| formula | space group | system | functional | remark | transverse ordinary magnetoresistance Δρ/ρ<sub>0</sub> (three-axis mean, B × mean free path = 100 T·nm) [%] | transverse ordinary magnetoresistance Δρ/ρ<sub>0</sub> (three-axis mean, B × mean free path = 1000 T·nm) [%] | orbital contribution to the longitudinal magnetoresistance at Bλ = 100 T nm, averaged over x, y and z [%] | orbital contribution to the longitudinal magnetoresistance at Bλ = 1000 T nm, averaged over x, y and z [%] |
|---|---|---|---|---|---|---|---|---|
| La3Pd4Zn4 | Immm | r2SCAN structure, axes a < b < c | PBEsol + Boltzmann transport with a constant mean free path | not checked against measurements | 3.7 | 80 | 1.7 | 23 |
| In<sub>3</sub>Te<sub>4</sub> | R-3m | crystal structure from r2SCAN | HSE06 + Boltzmann transport with a constant mean free path | not checked against measurements; without dispersion, so weakly bound layers or chains may lie too far apart | 1.0 | 63 | 0.14 | 5.3 |
| Mo3Pd2N | P4132 | r2SCAN structure | r2SCAN + Boltzmann transport with a constant mean free path | not checked against measurements | 3.7 | 89 | 2.3 | 28 |
| LiSr<sub>2</sub>Ge<sub>3</sub> | Pnnm | at the r2SCAN equilibrium geometry, lattice constants ordered c < a < b | HSE06 + Boltzmann transport with a constant mean free path | not checked against measurements | 1.5 | 77 | 0.87 | 20 |
| LaCuSn | P6<sub>3</sub>/mmc | crystal structure from r2SCAN | LAK + Boltzmann transport with a constant mean free path | not checked against measurements | 2.6 | 90 | 0.40 | 8.2 |
| hexagonal YPdAl | - | crystal structure from r2SCAN | LAK + Boltzmann transport with a constant mean free path | not checked against measurements | 2.7 | 60 | 1.4 | 26 |
| TaOsTe<sub>4</sub> | Pmn2<sub>1</sub> | r2SCAN-optimized geometry with lattice parameters a < b < c | HSE06 + Boltzmann transport with a constant mean free path | not checked against measurements; without dispersion, so weakly bound layers or chains may lie too far apart | 2.7 | 110 | 0.78 | 13 |
| CaRh2Ge2 | I4/mmm | r2SCAN structure | LAK + Boltzmann transport with a constant mean free path | not checked against measurements | 0.41 | 14 | 0.14 | 6.3 |
| Sr<sub>3</sub>Ir<sub>4</sub>Sn<sub>4</sub> | I-43m | crystal structure from r2SCAN | r2SCAN + spin-orbit coupling + Boltzmann transport with a constant mean free path | not checked against measurements | 3.3 | 84 | 1.7 | 26 |
| YNiC<sub>2</sub> | Amm2 | r2SCAN-optimized geometry with lattice parameters a < b < c | HSE06 + Boltzmann transport with a constant mean free path | not checked against measurements; the lattice has imaginary phonons at 295 K in one or more functionals | 0.42 | 20 | 0.17 | 10 |
| La<sub>4</sub>As<sub>3</sub> | I-43d | crystal structure from r2SCAN | r2SCAN + Boltzmann transport with a constant mean free path | not checked against measurements; without dispersion, so weakly bound layers or chains may lie too far apart | 2.5 | 69 | 1.5 | 15 |
| Ta<sub>2</sub>NiS<sub>5</sub> | Cmcm | r2SCAN-optimized geometry with lattice parameters a < b < c | r2SCAN + Boltzmann transport with a constant mean free path | not checked against measurements; without dispersion, so weakly bound layers or chains may lie too far apart; its Fermi surface is small, so slight doping could change this greatly; it has a gap, or nearly one, in some functional, so may be no metal | 2.7 | 70 | 0.88 | 9.5 |